Calculations on tetragonal Al4NP2As (P-4m2, tetragonal) with HSE06 hybrid DFT yield a calculated minimum vertical band gap of 1.682 eV.